{"formula": "Pb2HgF6", "sg": "P-62c, hexagonal", "xc": "r2SCAN+rVV10", "density [g/cm³]": 9.40, "energy above competing phases [meV/atom]": 0, "cohesive energy [eV/atom]": 3.64}